Calculated properties

Within DFT-LDA, In/Ta co-substituted Hf0.5Zr0.5O2 (monoclinic, P21/c) with cation fractions of 3.12% and 3.12%, respectively (zero external stress, random alloy modelled by one Hf15Zr15InTaO64 SQS) (remark: not checked against measurements) is found to have a mean optical permittivity of 5.16.